DFT results

MgHgI$_2$ (#166); HSE06; calculated band gap: 3.11 eV